First-principles data

HISS predicts that TaPtAl (F-43m) has a calculated bandgap energy of 1.55 eV.